Computed values

[SevenNet-l3i5 (machine-learned potential)] VCrPt4 (space group Pmmm) (remark: without LO-TO splitting): maximum zone-center phonon frequency (no LO-TO splitting) = 234 cm-1
[PBEsol] Cu3AgCl4 (space group I-42m) (remark: without LO-TO splitting): maximum zone-center phonon frequency (no LO-TO splitting) = 252 cm-1